Computed values

intermetallic Ba2IrPtGa2 in P21, No. 4 by r²SCAN → average volume per atom 26.7 Å³ per atom
methyl trimethylsilyl ether at 150 °C by B3LYP-D3(BJ) energies with OrbMol vibrations in transition-state theory → log10 of the selectivity ratio in favor of oxide 3.62
4H-SiC:Al ([Al] = 10^20.7 cm⁻³, growth temperature 1500 °C, anion share 1) by VASP (PBEsol) → log10 of the p-type carrier density in 1/cm³ 20.70, common logarithm of the compensating charge per cubic centimetre 17.83, dopant chemical potential relative to saturation 0.556 eV
GaN: GaN with 3 Be and 2 H added, and 3 Ga removed, in charge state −1, structure 224da2 by our DFT code (PBEsol) → energy change from the start -0.42 eV
Rb3Sb2Cl9 in P-3m1, No. 164, S at the Cl position by the study of a defect (r2SCAN+rVV10, against HSE06's band edges) → energy of formation of the defect with the Fermi energy at the gap centre, in the growth limit that favours it 0.07 eV
Pd grown at 450 K and 0.1 ML/s on Pd(100) under a strain of −2% by VASP (PBE) → on-terrace diffusion activation energy E_a 0.698 eV, log₁₀ of the island density N in cm⁻² 12.28, proportion of seed left uncovered after 1 monolayers 29.4 %, atoms embedded in the seed layer by exchange 0.0 %
SiO2: α-quartz with 1 F, 1 N and 3 H added, in charge state −1, structure b95be7 by our DFT code (PBEsol) → energy change from the start -0.76 eV
AlB in P-3m1 by r²SCAN → density 2.97 g cm⁻³, E_compound − E_competing phases 38 meV atom⁻¹, E_coh per atom 4.90 eV/atom, total density of states (TDOS) at E_F 0.18 per eV per atom
Na3AgO2 (sodium silver oxide) in Ibam, No. 72 by DD-r2SCANH with spin-orbit coupling → difference between the lowest direct and fundamental band gaps (E_dir − E_g) in DD-r2SCANH 0.21 eV
−2.3% strained Si(111) with a mixed 2:1 H/SH termination by our DFT code (LDA) → energy change upon grafting -0.167 eV per site, ionisation energy 4.73 eV, E_ea 4.51 eV
Na4MgHgF8 (sodium magnesium mercury fluoride) in P2/m, No. 10 by HSE → calculated electronic band gap 4.66 eV
intermetallic AcNi2Al3 in Cmcm, No. 63 by GGA-PBE → net spin moment 0.00 μB/atom
K2PdO2 (potassium palladium oxide) in Immm, No. 71 by r2SCAN+rVV10 → net spin moment 0.00 μB/atom
V8Pt in I4/mmm by GGA-PBE → density 8.17 g cm⁻³, E_compound − E_competing phases -11 meV atom⁻¹, E_coh per atom 5.60 eV/atom, total density of states (TDOS) at E_F 1.04 per eV per atom
Y2RuPd in Fm-3m, (331) surface by r²SCAN → surface energy 1.46 J m⁻²
CuHgCl3 (copper mercury chloride) in C2/c, No. 15 by r2SCAN+rVV10 → ΔE_f -0.74 eV/atom
SrTa2O6 in P4/mmm by r²SCAN → ΔE_f -3.28 eV/atom
intermetallic MnOs in Pm-3m, No. 221 by r²SCAN → site magnetic moment (max.) 3.26 μ_B, magnetization 1.31 T, modulus of the electron spin polarization P(E_F) 81 %, min(E_non-FM) − E_FM 72.5 meV per magnetic atom
GaAl3As4 in P3m1, (10-10) surface by r2SCAN+rVV10 → VBM depth below vacuum (semi-local functional) 5.40 eV, electron affinity (semilocal DFT) 3.70 eV
AuBO3(100) surface in C2/c, No. 15 by r2SCAN+rVV10 → VBM depth below vacuum (semi-local functional) 7.55 eV, electron affinity (semilocal DFT) 6.16 eV
SnNOF5 in Cc, No. 9 by r2SCAN+rVV10 → net spin moment 0.00 μB/atom
AcSBr in Pbca, No. 61 by r2SCAN+rVV10 → ΔE_f -2.49 eV/atom
strontium niobium oxynitride(310) surface in Ima2, No. 46 by r2SCAN+rVV10 → electron affinity (semilocal DFT) 3.53 eV, VBM depth below vacuum (semi-local functional) 5.32 eV
Li3CuTe2 (lithium copper telluride) in Ibam, No. 72 by HSE → calculated smallest direct gap 2.61 eV